## (101)-oriented alpha-cristobalite SiO2 with a silanol number of 4.9 OH/nm2 (all single silanols), reaction O-GaMe2* + AcOH → O-GaMe(OAc)* + CH4 (co-reactant's ligand exchange; following O-H* + GaMe3 → O-GaMe2* + CH4; the grafted Ga is bonded to one O and one OH of the surface), simulation cell of area 1.63 nm²
HSE06-D3(BJ)//r2SCAN+rVV10 with a CCSD(T) cluster correction results
remark: r2SCAN+rVV10 missed its lab check on barriers
activation barrier (from the adsorbed state): 0.88 eV
transition-state energy (relative to the separated reactants): -0.08 eV
reverse barrier (from the adsorbed products): 1.11 eV